Computed values

Within B2GP-PLYP-D3(BJ)//ωB97X-D3(BJ), the gas-phase dissociative electron attachment e⁻ + Te(tBu)Cl → TeCl + tBu⁻ (remark: not checked against measurements) is found to have a thermochemical reaction threshold ΔE(0 K) of 2.24 eV.
Within CCSD(T)//ωB97X-D3(BJ), F⁻ production by DEA to gas-phase TaF4(OH) with TaF3(OH) as the neutral fragment (remark: not checked against measurements) is found to have a thermochemical reaction threshold ΔE(0 K) of 2.70 eV.
the gas-phase dissociative electron attachment e⁻ + AsMe2(OiPr) → AsMe(OiPr) + CH3⁻ was studied in PBE0-D3(BJ)//ωB97X-D3(BJ) (remark: not checked against measurements), where its thermochemical reaction threshold ΔE(0 K) equals 2.69 eV.
the gas-phase dissociative ionization e⁻ + Ta(NEt)F3 → Ta(NEt)F2⁺ + F + 2 e⁻ was studied in CCSD(T)//ωB97X-D3(BJ) (remark: not checked against measurements), where its thermochemical reaction threshold ΔE(0 K) equals 14.41 eV.